Computed values

## Mo(CO)3(ads) → Mo(CO)2(ads) + CO(ads) on Mo(321)
harmonic transition-state theory on optB88-vdW//rev-vdW-DF2 results
remark: the same calculation in rev-vdW-DF2 missed its lab check on barriers
log10 of the forward rate constant in s⁻¹ at 200 °C: 8.8
log10 of the forward rate constant in s⁻¹ at 300 °C: 9.5
log10 of the forward rate constant in s⁻¹ at 400 °C: 10.1
log10 of the reverse rate constant in s⁻¹ at 300 °C, per site at unit coverages: 7.3

## clean Si(001)-2×1, strained by +1.5% in its plane, reaction As (adatom) + Si (top layer) → As (top layer) + Si (adatom) (incorporation of an adatom), 2.44 nm² cell
r2SCAN+rVV10 results
remark: not checked against measurements
energy change on incorporation (negative if favorable): -0.36 eV

## the gas-phase dissociative ionization e⁻ + Si2Br6 → SiBr3SiBr2 + Br⁺ + 2 e⁻, parent molecule: hexabromodisilane
B2GP-PLYP-D3(BJ)//ωB97X-D3(BJ) results
remark: not checked against measurements
thermochemical onset at 0 K: 15.41 eV

## native copper oxide modeled as Cu$_2$O(100) with 5.6 bridging OH nm⁻², full inhibitor layer of butylphosphonic acid (bound by BuPO3H2 + OH* → PC4H10O3* + H2O), 1.43 nm² cell, 5.6 molecules per nm²
r2SCAN+rVV10 results
average O-Cu bond length to the surface: 1.93 Å
average Bader charge on each molecule's largest adsorbed fragment: -0.70 e
μ$_{cell}$(inhibited) − μ$_{cell}$(uninhibited), positive for the positive end outward: 0.35 e Å

## a free-standing (111) film of 8 cation layers cut from polar orthorhombic (Pca21) HfO2, polar axis c, with 4 H2O taken up on each face per 45 Å² cell
r2SCAN+rVV10 results
remark: not checked against measurements
E(parent bulk) − E(monoclinic P21/c bulk): 44.8 meV per cation

## Nb(CH$_3$O)$_5$ + Si$_2$H$_6$ → NbH(CH$_3$O)$_4$ + CH$_3$OSiH$_2$SiH$_3$ (gas-phase ligand exchange)
r2SCAN-D4//ωB97X-D3(BJ) results
remark: not checked against measurements
heat of reaction ΔH at 298 K: 47.2 kJ/mol

## the gas-phase dissociative electron attachment e⁻ + MeOCH2CH2OMe → CH3OCHCH2OCH3 + H⁻, parent molecule: 1,2-dimethoxyethane
r2SCAN-D4//ωB97X-D3(BJ) results
remark: not checked against measurements
thermochemical onset at 0 K: 3.07 eV

## clean monoclinic ZrO$_2$($\bar{1}$11), ordered monolayer of the sulfonic acid C18H38O3S (R-SO3H → RSO3* + H*, R = octadecyl, H* on a surface anion), 2.25 molecules per nm², 1 per cell
BEEF-vdW on rev-vdW-DF2 geometries results
remark: not checked against measurements
grafting energy per molecule from the vapour onto the ungrafted surface (favourable when negative): -3.68 eV

## InGaZnO$_4$ quenched into the amorphous state at 3 K ps⁻¹, O atom (bonded to 1 In and 2 Ga; 3.06 Å from the defect) at an O vacancy (charge +2; the missing O was bonded to 3 In and 1 Zn; nearest metals In at 2.2 Å, In at 2.3 Å, In at 2.6 Å, Zn at 2.7 Å and Ga at 3.1 Å)
r²SCAN results
remark: not checked against measurements; a learned potential made the glass; without the cell's charged background, about 0.2 eV higher per unit of positive charge; with the core hole its sign may differ
O 1s XPS binding energy shift (initial-state approximation) referenced to the mean of all O sites in the defect-free film: -0.12 eV
initial-state contribution to the O 1s binding energy shift, referenced to the same atom with no defect present: 0.29 eV

## gas-phase reaction SiCl(CH3)3 + Si(NH2)(OSiH3)3 → Si(CH3)3(NHSi(OSiH3)3) + HCl, second reactant: a molecular model of an amino group on oxide; surface modeled: silicon oxynitride
r2SCAN-D4//ωB97X-D3(BJ) results
remark: not checked against measurements
ΔH$_{TS}$ (298 K, singlet, step 2 of 2, vs. separated reactants): 0.3 kJ/mol

## monoclinic Ga$_2$O$_3$, aluminum-oxygen pair ($\mathrm{Al_{Ga}}$–$\mathrm{O_{i}}$), in its lowest form at each charge
r²SCAN results
remark: not checked against measurements
algebraically smallest eigenvalue of P$_{ij}$, the elastic dipole tensor, in the -2 charge state with E$_F$ at the valence-band edge (positive if the crystal expands): -5.9 eV
median eigenvalue of P$_{ij}$ for q = -2 and E$_F$ = E$_v$ (positive = lattice expansion): 12.8 eV
largest principal value of the elastic dipole tensor in charge state -2 with the Fermi level at the VBM (positive for lattice expansion): 19.8 eV

## bare Cu(111) vs. a-Ta$_2$O$_5$ (4.7 OH/nm²), initial uptake of (cyclopentadienyl)tris(dimethylamido)hafnium with no inhibitor, precursor at 10 Pa
transition-state theory on optB88-vdW//r2SCAN+rVV10 (no better than guessing on published processes) results
remark: r2SCAN+rVV10 missed its lab check on sticking probabilities; first steps on ideal surfaces, not a film's selectivity; one patch of a glass that a learned potential made; the slab has a lower form; this approach missed its lab check on selectivity; uptake on Cu(111) may be too high; uptake on Ta2O5 may be too high
log10 of the uptake rate ratio of Cu(111) to Ta$_2$O$_5$ at 150 °C: -0.1
log10 of the uptake rate ratio of Cu(111) to Ta$_2$O$_5$ at 250 °C: -0.8
log10 of the uptake rate ratio of Cu(111) to Ta$_2$O$_5$ at 350 °C: -1.6

## In-Ga-Zn oxide (amorphous, 2:3:1 metal atomic ratio), O atom (bonded to 1 Ga and 2 Zn at 1.84 to 1.97 Å), defect-free, quenched sample 1
r²SCAN results
remark: such values missed their lab check; a learned potential made the glass
electric quadrupole coupling constant C_Q of the O-17 nucleus: 4.65 MHz
EFG tensor asymmetry: 0.33

## adsorbed SiH$_3$SiH$_2$SiH$_2$ on Si-terminated TaSi$_2$(10$\bar{1}$2)
r2SCAN+rVV10//rev-vdW-DF2 results
remark: the same calculation in rev-vdW-DF2 missed its lab check; some starts fell apart, so it may be short-lived
formation energy with SiH$_4$(g) and H$_2$(g) as reference states: -1.74 eV

## LiPd (space group No. 187)
r²SCAN results
remark: not checked against measurements
product of bulk resistivity and electron mean free path for current along a, with constant mean free path: 8.96 ×10⁻¹⁶ Ω m²
product of bulk resistivity and electron mean free path for current along c, with constant mean free path: 34.7 ×10⁻¹⁶ Ω m²
(ρ₀λ)_avg, average over transport directions, constant mean free path: 11.9 ×10⁻¹⁶ Ω m²

## free pair of neutral neon and palladium atoms, lowest electronic state found, head-on collision, by centre-of-mass energy
scalar-relativistic MP2 results
remark: not checked against measurements
closest-approach distance at 1 eV: 1.923 Å
closest-approach distance at 3 eV: 1.674 Å
closest-approach distance at 10 eV: 1.423 Å
closest-approach distance at 30 eV: 1.192 Å
closest-approach distance at 100 eV: 0.930 Å
closest-approach distance at 300 eV: 0.696 Å